First-principles data

MgS1−xSex (x = 0.1875)/ZnSe heterostructure, (001) orientation, at the in-plane lattice constant of ZnSe
functional: HSE06 with spin–orbit coupling
conduction band step from MgS0.8125Se0.1875 to ZnSe: -0.475 eV
valence band step from ZnSe to MgS0.8125Se0.1875: -1.305 eV
calculated band gap of MgS0.8125Se0.1875: 4.103 eV
calculated band gap of ZnSe: 2.323 eV

Ge/Zn0.9375Mg0.0625S0.1875Se0.8125 heterostructure, (110) orientation, at the in-plane lattice constant of Ge
functional: HSE06 with spin–orbit coupling
remark: this method failed a lab check: barrier for electrons
conduction band step from Ge to Zn0.9375Mg0.0625S0.1875Se0.8125: 0.047 eV

Si0.8125Ge0.1875/Si on Si0.8125Ge0.1875(001)
functional: HSE06 with spin–orbit coupling
conduction band step from Si0.8125Ge0.1875 to Si: -0.146 eV
valence band step from Si to Si0.8125Ge0.1875: 0.107 eV
calculated band gap of Si0.8125Ge0.1875: 1.040 eV
calculated band gap of Si: 1.001 eV

film of MoSi2 on Si(111), with interfacial Sc
functional: r2SCAN
specific interfacial energy: 1.21 J/m^2